Calculations on a-Si₀.₆₁Al₀.₃₃Y₀.₀₆O₁.₁₄N₀.₄₄ with DFT-r2SCAN (remark: a learned potential made the glass) yield a DC dielectric constant of 7.19.
With DFT-r2SCAN, we obtain for amorphous Zn53In47 oxide (remark: a learned potential made the glass) a DC dielectric constant of 14.4.
Calculations on a-TiO₂-Nb₂O₅-Y₂O₃ (molar ratio 73.4:22.8:3.8) with DFT-r2SCAN (remark: a learned potential made the glass) yield a DC dielectric constant of 28.6.
Calculations on a-Se₅₇In₂₀Ge₁₇Te₆ with DFT-r2SCAN (remark: a learned potential made the glass) yield a DC dielectric constant of 14.8.
Calculations on amorphous Si54Ca20Mg16B10 oxynitride with 28% N with DFT-r2SCAN (remark: a learned potential made the glass) yield a DC dielectric constant of 8.80.
Calculations on a-In₂O₃-SiO₂-ZnO (molar ratio 35.1:40.5:24.3) with DFT-r2SCAN (remark: a learned potential made the glass) yield a DC dielectric constant of 10.9.
With DFT-r2SCAN, we obtain for a-ZrO₂-Ta₂O₅-Al₂O₃-Lu₂O₃ (molar ratio 71:13.5:11:4.5) (remark: a learned potential made the glass) a DC dielectric constant of 20.7.
Calculations on a-Si₀.₅₉Al₀.₃Zr₀.₁₁O₁.₀₄N₀.₅₄ with DFT-r2SCAN (remark: a learned potential made the glass) yield a DC dielectric constant of 8.15.
With DFT-r2SCAN, we obtain for amorphous Al37Si34B29 oxynitride with 24% N (remark: a learned potential made the glass) a DC dielectric constant of 6.10.
Calculations on a-SrO-Ta₂O₅ (molar ratio 66.7:33.3) with DFT-r2SCAN (remark: a learned potential made the glass) yield a DC dielectric constant of 14.6.
With DFT-r2SCAN, we obtain for a-HfO₁.₁₁N₀.₆ (remark: a learned potential made the glass) a DC dielectric constant of 23.2.
Calculations on amorphous Hf40La36Zr24 oxynitride with 50% N with DFT-r2SCAN (remark: a learned potential made the glass) yield a DC dielectric constant of 26.5.
Calculations on a-As₄₃Te₃₁Si₂₆ with DFT-r2SCAN (remark: a learned potential made the glass) yield a DC dielectric constant of 12.9.
With DFT-r2SCAN, we obtain for amorphous Si52La25Mg23 oxide (remark: a learned potential made the glass) a DC dielectric constant of 9.98.
Calculations on amorphous Sn51Al19Si19In11 oxide with DFT-r2SCAN (remark: a learned potential made the glass) yield a DC dielectric constant of 11.8.
Calculations on amorphous Hf36Al28Zr23Sc13 oxide with DFT-r2SCAN (remark: a learned potential made the glass) yield a DC dielectric constant of 19.7.
Calculations on amorphous Ti48Zr29Si23 oxide with DFT-r2SCAN (remark: a learned potential made the glass) yield a DC dielectric constant of 16.4.
With DFT-r2SCAN, we obtain for a-In₀.₄₆Ga₀.₂₇Zn₀.₂₇O₁.₃₆₅ (remark: a learned potential made the glass) a DC dielectric constant of 14.0.
With DFT-r2SCAN, we obtain for a-Ta₂O₅-HfO₂-TiO₂ (molar ratio 56.2:31.2:12.5) (remark: a learned potential made the glass) a DC dielectric constant of 17.2.
With DFT-r2SCAN, we obtain for amorphous Sn41Zn21W20Al18 oxide (remark: a learned potential made the glass) a DC dielectric constant of 13.0.
Calculations on a-Hf₀.₉Al₀.₁O₁.₅₇N₀.₂₆ with DFT-r2SCAN (remark: a learned potential made the glass) yield a DC dielectric constant of 20.1.
With DFT-r2SCAN, we obtain for a-HfO₂-SrO (molar ratio 55:45) (remark: a learned potential made the glass) a DC dielectric constant of 14.8.
Calculations on a-ZnO-Al₂O₃-ZrO₂ (molar ratio 66.7:13:20.3) with DFT-r2SCAN (remark: a learned potential made the glass) yield a DC dielectric constant of 15.2.
With DFT-r2SCAN, we obtain for amorphous Ti68Zr32 oxide (remark: a learned potential made the glass) a DC dielectric constant of 27.8.
With DFT-r2SCAN, we obtain for a-Si₀.₆₆Al₀.₂₂Y₀.₁₂O₀.₆₆N₀.₇₈ (remark: a learned potential made the glass) a DC dielectric constant of 9.15.
With DFT-r2SCAN, we obtain for amorphous Sn40Zn39Si21 oxide (remark: a learned potential made the glass) a DC dielectric constant of 12.0.
With DFT-r2SCAN, we obtain for amorphous Si42H26N22O10 at 2.131 g/cm³ (remark: a learned potential made the glass) a DC dielectric constant of 7.33.
With DFT-r2SCAN, we obtain for a-SnO₂-ZnO-Al₂O₃-Ga₂O₃ (molar ratio 49.7:34.7:8.1:7.5) (remark: a learned potential made the glass) a DC dielectric constant of 13.8.
Calculations on a-Zr₀.₅₈Hf₀.₄₂O₂ with DFT-r2SCAN (remark: a learned potential made the glass) yield a DC dielectric constant of 23.3.
With DFT-r2SCAN, we obtain for amorphous Y59Al41 oxide (remark: a learned potential made the glass) a DC dielectric constant of 14.0.
Calculations on a-As₂₅S₇₅ with DFT-r2SCAN (remark: a learned potential made the glass) yield a DC dielectric constant of 6.38.
Calculations on amorphous Al64Y19La17 oxide with DFT-r2SCAN (remark: a learned potential made the glass) yield a DC dielectric constant of 13.0.